When iridium palladium oxide (IrPdO$_{4}$) (Cmmm, #65) (biaxially strained by +1.5% in the (001) plane) is calculated with M06-SX, the calculated E$_{gap}$ is 0.00 eV.
When Ge1 Mg2 P4 Si1 (I$\bar{4}$, #82) is calculated with DSH, the calculated E$_{gap}$ is 2.26 eV.
We ran vdW-DF3-opt1 on the V-Ni compound V$_{5}$Ni (Cmmm, #65) and found that its calculated E$_{gap}$ is 0.00 eV.
When Ag2 Hf1 Li1 Na1 S4 (P$\bar{4}$2m, #111) (biaxially strained by -2% in the (001) plane) is calculated with r²SCAN, the calculated E$_{gap}$ is 2.14 eV.
We ran HSE on the Ag-Bi compound Ag$_{3}$Bi (Pmmn, #59) and found that its calculated E$_{gap}$ is 0.00 eV.
When Cd4 S2 Se1 Te1 (Cm, #8) is calculated with HSE, the calculated E$_{gap}$ is 1.42 eV.
We ran OFR2 on the Cu-Ni-Sn compound Cu$_{3}$Ni$_{3}$Sn$_{2}$ (Fmmm, #69) (biaxially strained by +3% in the (100) plane) and found that its calculated E$_{gap}$ is 0.00 eV.
We ran GGA-PBEsol on Ag2CoSnS4 (I-42m) (remark: not the ground state) and found that its calculated E$_{gap}$ is 0.00 eV.
When Cd3 Mg1 S2 Te2 (Cm, #8) is calculated with r2SCAN50, the calculated E$_{gap}$ is 4.01 eV.
We ran HSE on Pb1 Se2 Te2 Zn3 (Cmm2, #35) and found that its calculated E$_{gap}$ is 1.38 eV.
When TiSi2C3 (P3m1) (at 10 GPa) is calculated with GW (G0W0 from PBE), the calculated E$_{gap}$ is 1.70 eV.
We ran DFT-LDA on lithium niobium fluoride (LiNbF$_{6}$) (Fm$\bar{3}$m, #225) and found that its calculated E$_{gap}$ is 5.28 eV.
When C1 Cu1 N1 (P6mm, #183) is calculated with HSE06+D3(BJ), the calculated E$_{gap}$ is 2.05 eV.
When As1 O4 Sc1 (Pbcn, #60) is calculated with GW (G0W0 from r2SCAN), the calculated E$_{gap}$ is 6.26 eV.
Experiment gives V3N (phase not stated) a band gap of 0 eV (metallic, no gap). When vanadium nitride (V$_{3}$N) (P6$_{3}$22, #182) is calculated with OFR2, the calculated E$_{gap}$ is 0.00 eV.
We ran HSE on Ge3Sn6C (R3m) and found that its calculated E$_{gap}$ is 0.00 eV.
When Hg4 Pb2 S3 Se3 (P1, #1) (biaxially strained by +3% in the (001) plane) is calculated with WC, the calculated E$_{gap}$ is 1.39 eV.
When the Pt-Ag-Cu compound PtAgCu$_{2}$ (P2/m, #10) is calculated with HSE, the calculated E$_{gap}$ is 0.00 eV.
When CaAg2 (Imma) is calculated with BEEF-vdW, the calculated E$_{gap}$ is 0.00 eV.
We ran HSE06+D3(BJ) on Ga3 S2 Se1 Te3 Tl3 (P1, #1) and found that its calculated E$_{gap}$ is 0.74 eV.
When the V-Mo-W compound V$_{2}$MoW (Pmmm, #47) is calculated with HSEsol, the calculated E$_{gap}$ is 0.00 eV.
When CaInGe (P63/mmc) is calculated with GAM, the calculated E$_{gap}$ is 0.00 eV.
We ran GGA-PBEsol on lithium zinc gallium selenide (LiZn$_{2}$GaSe$_{4}$) (I$\bar{4}$2m, #121) and found that its calculated E$_{gap}$ is 1.64 eV.
When the Zr-Co-Fe-Ni compound Zr$_{2}$Co$_{2}$FeNi (C2/m, #12) is calculated with HSE, the calculated E$_{gap}$ is 0.00 eV.